First-principles data

bare TiN(100) surface, tricarbonyl(trimethylenemethane)ruthenium adsorbed on a full inhibitor layer of p-toluidine (bound by toluidine → C7H8N* + ½ H2; 5.6 per nm²), less one molecule per cell,, cell footprint 1.78 nm²; rev-vdW-DF2//r2SCAN+rVV10 (remark: not checked against measurements; its electronic state is in doubt); molecular adsorption energy (negative if bound) -0.42 eV
amorphous SiO2 with 4.1 OH per nm², MoCl5 adsorbed on a full inhibitor layer of benzoic acid (bound by PhCOOH + OH* → C7H5O2* + H2O; 3.4 per nm²), 1.45 nm² cell; rev-vdW-DF2//r2SCAN+rVV10 (remark: not checked against measurements; one patch of a glass that a learned potential made; the slab has a lower form); molecular adsorption energy (negative if bound) -0.64 eV
W(110) (clean surface), methoxo(methyl)bis(methylcyclopentadienyl)hafnium adsorbed on a full inhibitor layer of butanethiol (bound by BuSH → C4H9S* + ½ H2; 6.1 per nm²), cell footprint 1.48 nm²; r2SCAN+rVV10 (remark: not checked against measurements); molecular adsorption energy (negative if bound) -0.57 eV
F-terminated amorphous HfO2 (6.7 F nm⁻²), tricarbonyl(2,3-dimethylbutadiene)ruthenium adsorbed, cell footprint 1.19 nm²; HSE06-D3(BJ)//r2SCAN+rVV10 (remark: not checked against measurements; one patch of a glass that a learned potential made; the slab has a lower form); molecular adsorption energy (negative if bound) -1.25 eV